DFT results

MACE-MPA-0 (machine-learned potential) gives rhombohedral PtF3 (platinum trifluoride) (R-3c) (remark: doubtful: it relaxed to a cell whose proportions differ from the given one's by over 8%) an atomic volume of 15 Å³ per atom.

rVV10 gives trigonal PtZr3Se8 (P-3m1) an atomic volume of 25 Å³ per atom.